Calculated properties

| formula | space group | system | functional | result |
|---|---|---|---|---|
| orthorhombic SrPdIn₂ | Cmcm | - | r²SCAN | modulus of rigidity 26 GPa; E-modulus 67 GPa |
| Hf5Ga2B8 | P-6m2 | - | r²SCAN | incompressibility 193 GPa |
| Ti3NbGaGe7 | Pmm2 | - | r²SCAN | net spin moment 0.00 μB/atom |
| orthorhombic LaNb₃O₉ | Pna2₁ | - | HSEsol | computed minimum direct band gap 3.72 eV; theoretical density 6.07 g/cm³; formation energy ΔEcp relative to the most competing phases -5 meV atom⁻¹ |
| orthorhombic Ti₁₁Si₅ | Amm2 | - | r²SCAN | modulus of rigidity 78 GPa; E-modulus 196 GPa |
| Ni5AlP | P4/mmm | (113) surface, no spin | r²SCAN | surface energy per unit area 1.92 J m-2 |
| orthorhombic ordered In₀.₅Ga₀.₅N | Pmc2₁ | (130) surface | r²SCAN | surface energy per unit area 1.65 J m-2 |
| Nb2TeBr3 | P-1 | - | r2SCAN+D4 | theoretical density 5.92 g/cm³; formation energy ΔEcp relative to the most competing phases 46 meV atom⁻¹; DOS(EF) 0.11 per eV per atom |